Q: What does r²SCAN give for ZrMnIr₂ (space group Fm3̄m, No. 225)?
A: The incompressibility is 208 GPa.

Q: What does r²SCAN give for UAsN (space group P4/nmm, No. 129)?
A: The theoretical density is 10.88 g/cm^3 and the atomisation energy per atom is 5.56 eV atom⁻¹.

Task: estimate the HSE06 result for vanadium(IV) oxide (VO₂) (space group Pca2₁, No. 29).
Answer: formation energy per atom -2.57 eV atom⁻¹
As measured, V2O4 (P21/c) has a formation enthalpy of -342 kcal/mol (298 K).

Q: What does r2SCAN+rVV10 give for NiGeSe₃ (space group R3̄, No. 148)?
A: The theoretical density is 5.80 g/cm^3, the formation energy with respect to competing phases is 78 meV per atom, the atomisation energy per atom is 3.67 eV atom⁻¹ and the DOS(EF) is 0.35 per eV per atom.

Task: estimate the r2SCAN with spin-orbit coupling in second variation result for NaCa3RuO6 (space group R-3c).
Answer: μ_orb of the most magnetic atom (r2SCAN) -0.018 Bohr magnetons

Task: estimate the a test of r2SCAN's magnetic order (no splitting calculated) result for BaCuCoO₃ (space group C2/c, No. 15).
Answer: HSE06-calculated average altermagnetic (AM) splitting of opposite-spin bands 0.000 eV

Task: estimate the r²SCAN result for Ba2WMoO6 (space group Fm-3m).
Answer: mean atomic volume 13.5 Å³/atom

Task: estimate the r2SCAN+U+rVV10 result for Na₄MnCl₅ (space group Cmcm, No. 63).
Answer: formation energy per atom -1.82 eV atom⁻¹

Task: estimate the r²SCAN result for caesium tetrafluoroargentate(III) (CsAgF₄) (space group C2/m, No. 12).
Answer: net magnetization 0.00 μ_B/atom

Q: What does r²SCAN give for BaLaAlO₄ (space group P4/mmm, No. 123)?
A: The net magnetization is 0.00 μ_B/atom.

Task: estimate the r²SCAN result for LaFeNi4 (space group Cmmm).
Answer: mean atomic volume 14.4 Å³/atom

Task: estimate the PBE result for Li₃Si (space group P4₂/mnm, No. 136).
Answer: mean atomic volume 18.6 Å³/atom